formula	case	functional	remark	result
N diffusion into the Al-terminated NiAl(100) surface	N coverage 4.5 nm⁻² (3 per cell), least strongly bound atom, lowest-energy adsorption site → lowest-energy subsurface site (depth ≤ 2.15 Å), others stay on the surface	rev-vdW-DF2 + harmonic transition-state theory	not checked against measurements	lg(k/s⁻¹) at 200 °C -5.4; lg(k/s⁻¹) at 300 °C -2.2; lg(k/s⁻¹) at 400 °C 0.0
F out-diffusion at the Si/Ti-terminated Ti5Si3(0001) surface	2.1 F atoms/nm², from the most stable subsurface site within 2.15 Å of the surface to the most stable surface site	RPBE + harmonic transition-state theory on rescaled rev-vdW-DF2 geometries and vibrations	not checked against measurements; not fully relaxed	lg(k/s⁻¹) at 200 °C 8.7; lg(k/s⁻¹) at 300 °C 9.3; lg(k/s⁻¹) at 400 °C 9.8
oxygen diffusion from below toward the Ru(10-11) surface	1.5 × 10¹⁴ O atoms/cm², migration from the most favorable site 2.15–4.3 Å deep to the most favorable one no deeper than 2.15 Å	BEEF-vdW + harmonic transition-state theory on rescaled rev-vdW-DF2 geometries and vibrations	the same calculation in rev-vdW-DF2 missed its lab check	lg(k/s⁻¹) at 200 °C 0.2; lg(k/s⁻¹) at 300 °C 2.5; lg(k/s⁻¹) at 400 °C 4.1
C in-diffusion at C49-TiSi2(021) with Si termination	axes a < c < b, 1.2 C atoms/nm², from its most stable site on the surface to that up to 2.37 Å deep	BEEF-vdW + harmonic transition-state theory on rescaled rev-vdW-DF2 geometries and vibrations	not checked against measurements; the real surface would probably be partly covered by its own adatoms	lg(k/s⁻¹) at 200 °C -3.9; lg(k/s⁻¹) at 300 °C -1.0; lg(k/s⁻¹) at 400 °C 1.1
non-crystalline Zn2SiO4	reaction Zn-O + H2 → Zn-H + H-O of one molecule with one Zn-O bond, one Zn–O bond (3.4 Å, chosen for a low saddle-point energy), Zn under attack 3-fold coordinated by O, leaving O shared by 1 Si and 1 Zn at 107° and 120° to the bond	transition-state theory on r²SCAN+rVV10	not checked against measurements; a learned potential made the glass; other bonds change too; may be several orders of magnitude too high; the search is unsure in glasses with a metal; reducing the cations instead may be far more favourable; the attacked bond doesn't fully break; no tunnelling or back reaction	log10 of the reaction rate constant k in s⁻¹ at 25 °C, starting from the molecular precursor state beside the bond 11.0
amorphous WO3	reaction W-O + HF → W-F + H-O of one molecule with one W-O bond, at one 1.69 Å bond picked as typical, with the attacked W bonded to 6 O, and the leaving O to 1 W	transition-state theory on r²SCAN+rVV10	not checked against measurements; a learned potential made the glass; its cells are open ones, with large voids; may be several orders of magnitude too high; the search is unsure in glasses with a metal; the attacked bond doesn't fully break; no tunnelling or back reaction	log10 of the reaction rate constant k in s⁻¹ at 25 °C, starting from the molecular precursor state beside the bond -4.4; base-10 logarithm of the per-bond reaction rate in s⁻¹ under equilibrium with the gas phase (p = 1 bar, T = 25 °C) -4.5
non-crystalline ZrSiO4	reaction Zr-O + NH3 → Zr-NH2 + H-O of one molecule with one Zr-O bond, for one representative 1.99 Å Zr–O bond, attacked Zr coordinated by 6 O, leaving O by 3 Zr, at 107° and 119° to the breaking bond	transition-state theory on r²SCAN+rVV10	not checked against measurements; a learned potential made the glass; other bonds change too; the search is unsure in glasses with a metal; the attacked bond doesn't fully break; no tunnelling or back reaction	log10 of the reaction rate constant k in s⁻¹ at 400 °C, starting from the molecular precursor state beside the bond 0.6; base-10 logarithm of the per-bond reaction rate in s⁻¹ under equilibrium with the gas phase (p = 1 bar, T = 400 °C) -9.7; log10 of the reaction rate constant k in s⁻¹ at 900 °C, starting from the molecular precursor state beside the bond 5.8; base-10 logarithm of the per-bond reaction rate in s⁻¹ under equilibrium with the gas phase (p = 1 bar, T = 900 °C) -3.6
O diffusion toward the bulk at the Cu(100) surface	O coverage 5.1 nm⁻² (3 per cell), least strongly bound atom, lowest-energy adsorption site → lowest-energy subsurface site (depth ≤ 2.15 Å), others stay on the surface	r²SCAN+rVV10 + harmonic transition-state theory on rescaled rev-vdW-DF2 geometries and vibrations	not checked against measurements	lg(k/s⁻¹) at 200 °C -5.7; lg(k/s⁻¹) at 300 °C -2.5; lg(k/s⁻¹) at 400 °C -0.2
outward diffusion of H at the Al-terminated Al3Ta(110) surface	1.4 H atoms/nm², from its most stable site 2.15 to 5 Å deep to that up to 2.15 Å deep, no tunneling	r²SCAN+rVV10 + harmonic transition-state theory on rescaled rev-vdW-DF2 geometries and vibrations	not checked against measurements	lg(k/s⁻¹) at 200 °C 8.9; lg(k/s⁻¹) at 300 °C 9.6; lg(k/s⁻¹) at 400 °C 10.1
inward diffusion of B at the Si-terminated ZrSi2(021) surface	axes c < a < b, 1.6 B atoms/nm², from its most stable site on the surface to that up to 2.58 Å deep	r²SCAN+rVV10 + harmonic transition-state theory on rescaled rev-vdW-DF2 geometries and vibrations	not checked against measurements; the saddle leads to a state with a displaced host atom	lg(k/s⁻¹) at 200 °C -1.8; lg(k/s⁻¹) at 300 °C 0.8; lg(k/s⁻¹) at 400 °C 2.7
outward diffusion of B at the stepped Rh(211) surface	1.4 B atoms/nm², from its most stable site 2.15 to 4.3 Å deep to that up to 2.15 Å deep	rev-vdW-DF2 + harmonic transition-state theory	not checked against measurements	lg(k/s⁻¹) at 200 °C -6.6; lg(k/s⁻¹) at 300 °C -3.2; lg(k/s⁻¹) at 400 °C -0.7
inward diffusion of N at the Si/Ti-terminated TiSi(210) surface	axes b < c < a, 1.0 N atoms/nm², from its most stable site on the surface to that up to 2.15 Å deep	BEEF-vdW + harmonic transition-state theory on rescaled rev-vdW-DF2 geometries and vibrations	not checked against measurements; a lower route may have been missed	lg(k/s⁻¹) at 200 °C -1.6; lg(k/s⁻¹) at 300 °C 1.0; lg(k/s⁻¹) at 400 °C 2.8